Simulation summary

Compound  Space group  Case  Method  Remark  Result
bare TiN(100) slab  -  reaction Mo(PhEt)2 → Mo(PhEt)* + PhEt* (Mo(PhEt)2 = bis(ethylbenzene)molybdenum) at a full inhibitor layer of ethanol (bound by EtOH → C2H5O* + ½ H2; 6.7 per nm²), 1.78 nm² cell  r2SCAN+rVV10  not checked against measurements; a structure isn't fully relaxed; a surface atom is drawn up, over an unknown barrier; from a constrained structure, not a true saddle  transition-state energy (relative to the separated reactants) 7.56 eV; shift of the transition-state energy by the inhibitor (inhibited less uninhibited surface, each at its best site) 7.58 eV
gas-phase oxidative addition Ru(C2H5)Cp(CO) + H2O → RuH(C2H5)Cp(OH)(CO)  -  -  ωB97X-D3(BJ)  -  activation entropy at 298 K and 1 bar (from separated reactants, singlet path) -148.7 J/(mol K); zero-point contribution to the activation enthalpy (from separated reactants, singlet path) 1.7 kJ/mol
intermediate complex on the reactant side of the transition state for the gas-phase insertion Al(CH3)2Cl + SiCl2 → Al(SiCl2CH3)(CH3)Cl  -  singlet  PW6B95-D3(BJ)//ωB97X-D3(BJ)  not checked against measurements  enthalpy at 298 K relative to the separated reactants -87.3 kJ/mol
indium gallium zinc oxide  P2/m, monoclinic  complex of the indium vacancy and silicon substituting for gallium, Ga and Zn ordered in rows, charge -2, C1 symmetry, local vibrational mode: the 2nd highest of 4, mainly a stretch of O-Si  r2SCAN meta-GGA  its lab check passed, but had no case like this  isotope shift of the harmonic wavenumber (³⁰Si in place of ²⁸Si at the defect's Si) -11.2 cm-1; isotope shift of the harmonic wavenumber (¹⁸O in place of ¹⁶O at an O 1.64 Å from the defect's Si) -25.0 cm-1
bare Mo(110) surface  -  surface Mo atom (bonded to 10 Mo, and to 2 C and Ru of the adsorbate; 0.1 Å below the adsorbate-free surface's top heavy atom) beside intact adsorbed tricarbonyl(2,3-dimethylbutadiene)ruthenium, coverage 0.89 per nm²  r2SCAN+rVV10  at best metastable, as a reacted form is lower  shortest bond length Mo-Mo 2.63 Å; longest bond length Mo-Mo 3.21 Å; shortest bond length Mo-C (to the adsorbate) 2.17 Å; longest bond length Mo-C (to the adsorbate) 2.20 Å; bond length Mo-Ru (to the adsorbate) 2.74 Å
monoclinic hafnium(IV) oxide  P21/c, monoclinic  copper interstitial, net spin 1 μB at charge 0 and 0 μB at charge -1  r2SCAN meta-GGA  one charge is never the lowest (negative U); such energies were too low in their lab check  vertical photoionization energy (electron release from charge -1) 1.65 eV
nickel monosilicide  Pnma, orthorhombic  randomly distributed substitutional P on Si sites, 6.2 per 100 lattice sites, or 12% of the Si sites  GGA-PBEsol  -  typical distance from P to the nearest P 3.19 Å; typical distance from P to the nearest Si 2.65 Å; typical distance from P to the nearest Ni 2.21 Å; typical distance from Si to the nearest Si 2.64 Å; typical distance from Si to the nearest Ni 2.27 Å; typical distance from Ni to the nearest Ni 2.63 Å
Ge(100)-(2×1), with one Cl on each dimer atom  -  etch step (*Ge)2(*GeCl)GeCl + H2O(g) → (*Ge)2(*GeCl)Ge(OH) + HCl(g) (H2O replacing Cl), 1.28 nm² cell  r2SCAN+rVV10  -  zero-point correction to the activation barrier (from the adsorbed state) 0.00 eV; zero-point correction to the transition-state energy (relative to the separated reactants) 0.07 eV; zero-point correction to the adsorption energy before reaction 0.07 eV; zero-point correction to the reaction energy (from the separated reactants to the separated products) -0.07 eV
tetragonal P42/nmc Hf0.5Zr0.5O2 with Y and Ta substituting 6.25% and 6.25% of the cations, respectively  -  clamped to the polar phase's (001) plane at 0% biaxial strain, in its own lowest orientation, one quasi-random Hf14Zr14Y2Ta2O64 cell  GGA-PBEsol  the same calculation in r2SCAN+rVV10 missed its lab check; linear only in small fields  mean static permittivity (at fixed strain) 70.2; static permittivity normal to the film (at fixed strain, with its fourfold axis in the film's plane) 104.7; lowest principal static permittivity (at fixed strain) 20.6; middle principal static permittivity (at fixed strain) 78.6; highest principal static permittivity (at fixed strain) 111.4
α-cristobalite SiO2(101) surface with 2.4 OSi(CH3)3 and 2.4 OH groups per nm²  -  O atom (in a molecule with no bond to the surface; bonded to H and C; accepting an H bond from O, donating an H bond to O) of intact adsorbed EtOH, coverage 0.61 per nm²  r2SCAN+rVV10  one of several forms of this termination  bond length O-H 0.97 Å; bond length O-C 1.44 Å; hydrogen-bond length from H to its acceptor (accepted from O) 1.70 Å; hydrogen-bond length from H to its acceptor (donated to O) 1.98 Å; height above the adsorbate-free surface's top heavy atom -1.9 Å
gaseous CdMe2  -  name: dimethylcadmium  ωB97M-V//ωB97X-D3(BJ)  may be wrong, to judge by measurements  vertical ionization energy 9.12 eV
an isolated pair of neutral Mn and Cu atoms  -  lowest electronic state found, head-on collision, by centre-of-mass energy  scalar-relativistic Hartree-Fock  not checked against measurements  distance of closest approach (at 1000 eV) 0.523 Å; distance of closest approach (at 3000 eV) 0.3699 Å
the gas-phase dissociative electron attachment e⁻ + GaCl(NH2)2 → GaCl(NH2) + NH2⁻  -  -  B2GP-PLYP-D3(BJ)//ωB97X-D3(BJ)  not checked against measurements  thermochemical threshold energy at 0 K 3.11 eV
gaseous WEtCl4  -  name: tetrachloro(ethyl)tungsten  ωB97M-V//ωB97X-D3(BJ)  not checked against measurements  adiabatic ionization energy 8.23 eV
B/P co-doped amorphous silica (3 B and 2 P per 14 Si, Si28B6P4O75 supercell)  -  reaction B-O + H2O → B-OH + H-O of one molecule with one B-O bond, at one 1.38 Å bond picked as typical, with the attacked B bonded to 3 O, and the leaving O to 1 B and 1 P at an angle of 142° to the bond, with the molecule beside it, before it reacts  r2SCAN+rVV10  the glass is a bond-switching model  Bader charge of the attacked B 2.43 e; Bader charge of the leaving O -1.59 e; Bader charge of the molecule's O -1.25 e; Bader charge of the transferred H 0.63 e
ion-pair production in the gas phase (e + AlF(OH)2 → Al(OH)2⁺ + F⁻ + e)  -  -  r2SCAN-D4//ωB97X-D3(BJ)  not checked against measurements; a structure keeps a stray imaginary mode  thermochemical threshold energy at 0 K 10.71 eV
amorphous Al2O3 with 7.2 OH per nm²  -  bis(tert-butylimido)bis(dimethylamido)molybdenum adsorbed, 2.22 nm² cell  r2SCAN+rVV10  not checked against measurements; includes a surface proton's move; one patch of a glass that a learned potential made; the slab has a lower form  molecular adsorption energy (negative if bound) -1.76 eV
gaseous RuCp⁻  -  quintet, anion of: (cyclopentadienyl)ruthenium  ωB97X-D3(BJ)  a ground state's spin is unsure  shortest Ru-C distance (center to ligand) 2.331 Å; longest Ru-C distance (center to ligand) 2.487 Å
β-Si3N4(0001) with 6.0 NH2 and 6.0 NH per nm²  -  band of the C-C stretch of CH bonded to two C and Hf (the higher in wavenumber of 2 such; 2 modes per cell) at the reacting site after the step N-H* + HfCp(NMe2)3 → N-Hf(C5H5)(NMe2)2* + HNMe2, 1.5 nm² cell  GGA-PBEsol  not checked against measurements; the product may have lower forms; rough, from few k-points  infrared intensity (per cell, summed over both in-plane directions) 2.4 km/mol
wurtzite-structure Al0.67Sc0.33N with 16.7% of its cation sites occupied by B  -  (0001) film at 0% biaxial strain, one quasi-random Al24Sc16B8N48 cell, single domain  r2SCAN+rVV10  this method missed its lab check  piezoelectric constant d33,f of a clamped film (along its normal) 12.18 pm/V
reaction Ir(EtCp)* + H* → Ir* + EtCpH* on Al/Ir-terminated IrAl(110)  -  EtCpH: 1-ethylcyclopentadiene  rev-vdW-DF2  a much lower path may exist; DFT didn't follow the whole path  Ir-C distance in the transition state (breaking bond) 2.37 Å; C-H distance in the transition state (forming bond) 1.44 Å; magnitude of the transition state's imaginary frequency (rigid slab) 576 cm-1; net Bader charge on the adsorbate in the transition state -1.23 e; zero-point correction to the forward barrier -0.06 eV
one Y adatom on free-standing monolayer 1H-MoS2 with a 21.8° pentagon-heptagon tilt boundary containing Mo-Mo bonds  -  -  rev-vdW-DF2 on r2SCAN+rVV10 geometries  the same calculation in r2SCAN+rVV10 missed its lab check  binding energy (at its deepest site, against the free atom, positive if bound) 6.25 eV; energy relative to the free atom (at the transition state for passing through) -2.14 eV; energy relative to an adatom on the pristine sheet (at its deepest site) -3.71 eV; energy relative to an adatom on the pristine sheet (at the transition state for passing through) 0.39 eV
substitutional I at a site 2.5 Å below the Cu(110) surface  -  -  r2SCAN+rVV10 on rescaled rev-vdW-DF2 geometries  the same calculation in rev-vdW-DF2 missed its lab check on pure metals; metastable, as a structure with a displaced host atom lies lower  substitution energy (I taken from gaseous HI minus ½ H2, Cu returned to solid Cu) 2.76 eV; segregation energy (from the like site 3.7 Å deep, negative if this site is favored) -0.08 eV
gas-phase EI fragmentation TaO2(OH) + e⁻ → [TaO(OH)]⁺ + O + 2e⁻  -  -  PBE0-D3(BJ)//ωB97X-D3(BJ)  not checked against measurements  thermochemical threshold energy at 0 K 14.06 eV